Computed values

SevenNet-l3i5 (machine-learned potential) predicts that Ba2SO (C2/m) (P2/m order with 25% unlike pairs) (remark: doubtful: a label or description may not fit the structure that was computed) has a ΔE vs. Pnnm order of -21.18 meV per atom.